Computed values

Calculations on Zn<sub>4</sub>In<sub>2</sub>O<sub>7</sub> [P6<sub>3</sub>/mmc, hexagonal] with r2SCAN meta-GGA yield a mass density of 6.10 g/cm³, an energy above the lowest-energy combination of other phases of 83 meV per atom and a cohesive energy E<sub>c</sub> of 3.99 eV/atom. With r2SCAN+rVV10, we obtain for Mg<sub>3</sub>AlTe<sub>3</sub>Br<sub>3</sub> [R3, rhombohedral] a mass density of 3.59 g/cm³ and a cohesive energy E<sub>c</sub> of 3.19 eV/atom. Calculations on TiNbNH [P3m1, trigonal] with r2SCAN meta-GGA yield a mass density of 6.34 g/cm³, an energy above the lowest-energy combination of other phases of 62 meV per atom, a cohesive energy E<sub>c</sub> of 5.61 eV/atom and a total DOS at the Fermi energy of 0.37 per eV per atom. As measured, TaB (Cmcm) has a density of 14.19 g/cm³ (orthorhombic, theoretical density from lattice). Calculations on TaB (tantalum monoboride) [Cmcm, orthorhombic] with r2SCAN meta-GGA yield a mass density of 14.19 g/cm³, an energy above the lowest-energy combination of other phases of -69 meV per atom, a cohesive energy E<sub>c</sub> of 7.91 eV/atom and a total DOS at the Fermi energy of 0.20 per eV per atom. With r2SCAN meta-GGA, we obtain for HfNiAl [P-62m, hexagonal] a mass density of 9.48 g/cm³, an energy above the lowest-energy combination of other phases of -66 meV per atom, a cohesive energy E<sub>c</sub> of 5.54 eV/atom and a total DOS at the Fermi energy of 0.33 per eV per atom. With r2SCAN meta-GGA, we obtain for LuB<sub>3</sub> [Amm2, orthorhombic] a mass density of 8.30 g/cm³, a cohesive energy E<sub>c</sub> of 6.32 eV/atom and a total DOS at the Fermi energy of 0.145 per eV per atom. With r2SCAN meta-GGA, we obtain for Tl<sub>2</sub>SrO<sub>4</sub> [Pnma, orthorhombic] a mass density of 9.15 g/cm³, an energy above the lowest-energy combination of other phases of -32 meV per atom and a cohesive energy E<sub>c</sub> of 3.96 eV/atom. Experiment gives CuGaO2 (R-3m) a density of 6.034 g/cm³ (X-ray). Calculations on delafossite copper gallium oxide with r2SCAN meta-GGA yield a mass density of 6.30 g/cm³, an energy above the lowest-energy combination of other phases of -12 meV per atom and a cohesive energy E<sub>c</sub> of 4.61 eV/atom. Calculations on Ta3N [I4/mmm] with r2SCAN meta-GGA yield a mass density of 15.73 g/cm³, an energy above the lowest-energy combination of other phases of 140 meV per atom, a cohesive energy E<sub>c</sub> of 7.80 eV/atom and a total DOS at the Fermi energy of 0.37 per eV per atom. Calculations on BiScHf<sub>2</sub>O<sub>8</sub> [P2, monoclinic] with r2SCAN meta-GGA yield a mass density of 8.22 g/cm³, an energy above the lowest-energy combination of other phases of 35 meV per atom and a cohesive energy E<sub>c</sub> of 6.43 eV/atom. With r2SCAN meta-GGA, we obtain for ScTi<sub>3</sub>V<sub>4</sub>W<sub>4</sub>B<sub>8</sub>C<sub>4</sub> [Amm2, orthorhombic] a mass density of 8.61 g/cm³, an energy above the lowest-energy combination of other phases of 39 meV per atom, a cohesive energy E<sub>c</sub> of 6.93 eV/atom and a total DOS at the Fermi energy of 0.47 per eV per atom. Calculations on L12 Cu<sub>3</sub>Al with r2SCAN meta-GGA yield a mass density of 7.48 g/cm³, an energy above the lowest-energy combination of other phases of 11 meV per atom, a cohesive energy E<sub>c</sub> of 4.01 eV/atom and a total DOS at the Fermi energy of 0.28 per eV per atom. Calculations on HoPtAl [Pnma] with r2SCAN meta-GGA yield a mass density of 11.12 g/cm³, an energy above the lowest-energy combination of other phases of -74 meV per atom and a total DOS at the Fermi energy of 0.42 per eV per atom. Calculations on ordered Ga<sub>0.25</sub>Al<sub>0.75</sub>P [P-43m, cubic] with r2SCAN meta-GGA yield a mass density of 2.78 g/cm³, an energy above the lowest-energy combination of other phases of 3 meV per atom and a cohesive energy E<sub>c</sub> of 4.08 eV/atom. With DFT (PBEsol), we obtain for YOs<sub>4</sub>Ge<sub>2</sub> [P4<sub>2</sub>/mnm, tetragonal] a mass density of 14.72 g/cm³, an energy above the lowest-energy combination of other phases of 90 meV per atom and a total DOS at the Fermi energy of 0.61 per eV per atom. With r2SCAN meta-GGA, we obtain for TaW<sub>2</sub>B<sub>6</sub> [R-3m, rhombohedral] a mass density of 12.38 g/cm³, an energy above the lowest-energy combination of other phases of 54 meV per atom, a cohesive energy E<sub>c</sub> of 7.23 eV/atom and a total DOS at the Fermi energy of 0.29 per eV per atom. Calculations on HfTi<sub>3</sub>N [Pm-3m, cubic] with r2SCAN meta-GGA yield a mass density of 7.41 g/cm³, a cohesive energy E<sub>c</sub> of 5.80 eV/atom and a total DOS at the Fermi energy of 0.867 per eV per atom. When KTaO3 (Pm-3m) is measured, the density is 7.022 g/cm³ (cubic perovskite, calculated from crystal structure). With r2SCAN meta-GGA, we obtain for perovskite KTO a mass density of 7.01 g/cm³, an energy above the lowest-energy combination of other phases of -86 meV per atom and a cohesive energy E<sub>c</sub> of 6.39 eV/atom. With DFT (PBEsol), we obtain for Sc<sub>2</sub>InSbTe<sub>2</sub> [P-4m2, tetragonal] a mass density of 6.67 g/cm³, an energy above the lowest-energy combination of other phases of 65 meV per atom and a total DOS at the Fermi energy of 0.57 per eV per atom. With DFT-LDA, we obtain for Nb<sub>2</sub>CS MAX phase a mass density of 7.26 g/cm³, an energy above the lowest-energy combination of other phases of -12 meV per atom and a total DOS at the Fermi energy of 0.39 per eV per atom. As measured, Ti2O3 (R-3c) has a density of 4.6 g/cm³ (hexagonal, theoretical density) and a cohesive energy of 6.666 eV per atom. Calculations on alpha-titanium sesquioxide with r2SCAN meta-GGA yield a mass density of 4.63 g/cm³, an energy above the lowest-energy combination of other phases of -21 meV per atom, a cohesive energy E<sub>c</sub> of 6.74 eV/atom and a total DOS at the Fermi energy of 0.22 per eV per atom. Calculations on Ti<sub>3</sub>TaO [Pm-3m, cubic] with r2SCAN meta-GGA yield a mass density of 7.86 g/cm³, an energy above the lowest-energy combination of other phases of 72 meV per atom, a cohesive energy E<sub>c</sub> of 6.12 eV/atom and a total DOS at the Fermi energy of 0.45 per eV per atom. In the lab, ZnAl2O4 (Fd-3m) shows a density of 4.62 g/cm³ (gahnite, 298 K, specific gravity). With r2SCAN meta-GGA, we obtain for gahnite (zinc aluminate) a mass density of 4.62 g/cm³, an energy above the lowest-energy combination of other phases of -66 meV per atom and a cohesive energy E<sub>c</sub> of 5.75 eV/atom. In experiments on BN (F-43m), the density is 3.49 g/cm³ (zincblende, ceramic, sintered compact) and the cohesive energy is 6.8 eV per atom (zincblende). Calculations on c-boron nitride with r2SCAN meta-GGA yield a mass density of 3.50 g/cm³, an energy above the lowest-energy combination of other phases of 59 meV per atom and a cohesive energy E<sub>c</sub> of 6.81 eV/atom. Calculations on ZrSi<sub>2</sub>N<sub>4</sub> [R-3m, rhombohedral] with r2SCAN meta-GGA yield a mass density of 4.28 g/cm³ and a cohesive energy E<sub>c</sub> of 6.07 eV/atom. With DFT (PBEsol), we obtain for Sc<sub>3</sub>AlO<sub>2</sub> [P6<sub>3</sub>/mmc, hexagonal] a mass density of 3.90 g/cm³, an energy above the lowest-energy combination of other phases of 75 meV per atom and a total DOS at the Fermi energy of 0.68 per eV per atom. With r2SCAN meta-GGA, we obtain for Na<sub>3</sub>LuF<sub>6</sub> [R3, rhombohedral] a mass density of 4.21 g/cm³, an energy above the lowest-energy combination of other phases of 36 meV per atom and a cohesive energy E<sub>c</sub> of 4.80 eV/atom. Calculations on Ta<sub>4</sub>CN<sub>3</sub> [P-6m2, hexagonal] with r2SCAN meta-GGA yield a mass density of 14.78 g/cm³, an energy above the lowest-energy combination of other phases of 102 meV per atom, a cohesive energy E<sub>c</sub> of 7.81 eV/atom and a total DOS at the Fermi energy of 0.44 per eV per atom. Measurements on SiO2 (P63/mmc) find a density of 2.2 g/cm³ (high tridymite, high-temperature form). Measurements on SiO2 (phase not stated) find a cohesive energy of 6.43 eV per atom (heats of formation). With r2SCAN meta-GGA, we obtain for beta-tridymite SiO2 [P63/mmc] a mass density of 1.97 g/cm³, an energy above the lowest-energy combination of other phases of 24 meV per atom and a cohesive energy E<sub>c</sub> of 6.45 eV/atom. With r2SCAN meta-GGA, we obtain for TiTa<sub>3</sub>C<sub>2</sub> [P2<sub>1</sub>/c, monoclinic] (no spin) a mass density of 12.47 g/cm³, a cohesive energy E<sub>c</sub> of 7.98 eV/atom and a total DOS at the Fermi energy of 0.542 per eV per atom. With r2SCAN meta-GGA, we obtain for PbY<sub>2</sub>HfTa<sub>2</sub>O<sub>12</sub> [P2/c, monoclinic] a mass density of 8.13 g/cm³, an energy above the lowest-energy combination of other phases of 19 meV per atom and a cohesive energy E<sub>c</sub> of 6.90 eV/atom. With r2SCAN meta-GGA, we obtain for BiMg<sub>9</sub>In<sub>15</sub>Sn<sub>7</sub>N<sub>32</sub> [Cm, monoclinic] a mass density of 6.04 g/cm³, an energy above the lowest-energy combination of other phases of 31 meV per atom and a cohesive energy E<sub>c</sub> of 3.87 eV/atom.